Calculated properties

When trigonal AuInSe2 (P3m1, trigonal) is calculated with PET-MAD-S 1.6 (machine-learned potential), the formation energy is -0.33 eV per atom. When trigonal calcium nitride fluoride (Ca2NF) (P-3m1, trigonal) is calculated with SevenNet-0 (machine-learned potential), the formation energy is -2.00 eV per atom. We ran DFT-LDA on orthorhombic ordered PbS0.25Se0.75 (Pmm2, orthorhombic) (remark: doubtful) and found that its formation energy is -0.53 eV per atom. We ran SevenNet-0 (machine-learned potential) on rhombohedral tetraaluminium tricarbide and found that its formation energy is -0.15 eV per atom. In experiments on it, the formation enthalpy is -207.28 kJ/mol (298 K). We ran DFT (PBEsol) on rhombohedral ordered Hf0.8Zr0.2N (R-3m, rhombohedral) and found that its formation energy is -1.98 eV per atom. When PbCdF4 (P4/mmm) is calculated with DFT (PBE), the formation energy is -2.26 eV per atom. When rhombohedral ordered GaP0.375As0.625 (R3m, rhombohedral) is calculated with PET-MAD-S 1.6+D3(BJ) (machine-learned potential), the formation energy is -0.46 eV per atom. We ran rev-vdW-DF2 on ScB2N3 (P63/mmc) and found that its formation energy is 0.25 eV per atom. When monoclinic ordered InGa0.5Al0.5Se3 (Cm, monoclinic) is calculated with DFT (PBEsol), the formation energy is -0.55 eV per atom. We ran MACE-MPA-0 (machine-learned potential) on monoclinic RbAu3S2 (C2/m, monoclinic) and found that its formation energy is -0.31 eV per atom. When MoReSe4 (P-6m2) is calculated with rev-vdW-DF2, the formation energy is -0.38 eV per atom. When tetragonal K2OsCl5Br (I4mm, tetragonal) is calculated with DFT (PBEsol) (remark: doubtful: it includes the strain energy of another functional's geometry), the formation energy is -1.16 eV per atom. When hexagonal Zr4AlCd (P-6m2, hexagonal) is calculated with rSCAN (remark: doubtful: it includes the strain energy of another functional's geometry), the formation energy is -0.24 eV per atom. When hexagonal In2ScGaO6 (P-6m2, hexagonal) is calculated with MACE-MPA-0 (machine-learned potential), the formation energy is -2.27 eV per atom. We ran DFT (r2SCAN) on monoclinic Sn6PbSi3 (Cm, monoclinic) and found that its formation energy is 0.14 eV per atom. When monoclinic TaNb2PO10 (Pm, monoclinic) is calculated with vdW-DF-C09, the formation energy is -2.54 eV per atom.